## Mn2GeS4 (space group I-42m), lattice parameters set to Mn2GeSe4 values
r2SCAN results
remark: doubtful: it relaxed to a cell whose proportions differ from the given one's by over 8%
largest local spin magnetic moment μ_spin: 4.420 μB
observed: unstrained Mn2GeS4 (orthorhombic, Pnma): ordered moment = 4.7 μB (for Mn, 4.2 K)

## SrZnSn (space group P6_3/mmc)
r²SCAN+rVV10+SOC results
enthalpy of formation: -0.63 eV/atom

## PbRuTeO6 (space group P312)
LAK results
largest local spin magnetic moment μ_spin: 1.555 μB

## Na5CuO2Te (space group P4/mmm)
DD-r²SCANH results
computed smallest valence-to-conduction band gap at the same k-point: 3.602 eV

## L12 PtPd3, -3% equibiaxial strain in (001)
LDA results
remark: without LO-TO splitting
maximum zone-center phonon frequency (no LO-TO splitting): 248 cm⁻¹

## MnLi5 (space group Cmmm), lattice parameters set to MnPt5 values
r2SCAN results
remark: without LO-TO splitting
maximum zone-center phonon frequency (no LO-TO splitting): 472 cm⁻¹

## GeSi10C (space group P3m1)
PET-OMat-S (machine-learned potential) results
remark: without LO-TO splitting
maximum zone-center phonon frequency (no LO-TO splitting): 720 cm⁻¹

## Hf3PtZn2 (space group P-3m1)
PBEsol results
cell volume per atom: 17.6 Å^3/atom

## MgGeBi2 (space group I-42d)
PBEsol results
bulk modulus K: 36 GPa

## KAgTiF6 (space group P312)
BLYP results
isotropic shear modulus μ (Hill approximation): 10.07 GPa
Hill Young's modulus EH: 26.72 GPa
elastic constant C11: 53.37 GPa
elastic constant C12: 34.58 GPa
elastic constant C13: 15.83 GPa

## HgIn4Sb4S (space group R3m)
HISS results
cell volume per atom: 32.8 Å^3/atom

## InGa3P3Sb (space group R3m)
TM results
DOS near EF (about ±0.2 eV): 0.144 states/eV per atom

## LaZnPO (space group R-3m)
PBEsol results
ΘD (elastic): 382.8 K

## Sb2S2Te (space group R3m)
rVV10 results
effective mass of electrons: 0.50 m0

## Ca2CuSi (space group Fm-3m), on the lattice of Ca2AgSi
r2SCAN results
DOS near EF (about ±0.2 eV): 0.428 states/eV per atom
mean Fermi speed: 5.317 10⁵ m/s
direction-averaged ωp: 4.159 eV
bulk resistivity × MFP, directional mean: 16.52 10⁻¹⁶ Ω m²

## B19 TiAu (space group Pmma)
PBEsol+DMFT results
largest paramagnetic-state d-shell local moment at long times: 0.584 μB
largest instantaneous d-shell magnetic moment: 1.746 μB
mass enhancement m*/m: 1.624